| formula | space group | theory | average volume per atom [A^3/atom] |
|---|---|---|---|
| Cs2BrIF2 | I4mm | PET-MAD-S 1.6 (machine-learned potential) | 32.8 |